According to HSE06 ΔSCF on r²SCAN geometries, a Ga atom (neighbours O at 1.85, 1.93, 1.96, 1.98 and 2.12 Å; nearest metal Ga at 3.09 Å) in amorphous indium gallium zinc oxide with an atomic ratio of In:Ga:Zn = 2:3:1 (melt-quench model no. 8, without defects) (remark: not checked against measurements; a learned potential made the glass) has a Ga 2p XPS binding energy shift vs. the mean over Ga atoms in the defect-free film of 0.22 eV. According to LAK ΔSCF on r²SCAN geometries, a Ga atom (neighbours O at 1.82, 1.90, 1.91 and 2.31 Å; H at 1.64 Å; nearest metal In at 3.02 Å; 1.64 Å from the defect) at an O vacancy holding two H (charge 0; as two H on metals; the missing O was bonded to 1 In, 1 Ga and 1 Zn; nearest metals Ga at 1.7 Å, Zn at 2.0 Å, In at 2.6 Å, Zn at 3.0 Å and In at 3.6 Å) in low-density amorphous structure of InGaZnO4 at 5.24 grams per cubic centimetre (remark: not checked against measurements; a learned potential made the glass; includes a lasting rearrangement of the glass) has a Ga 2p XPS binding energy shift vs. the mean over Ga atoms in the defect-free film of 0.30 eV.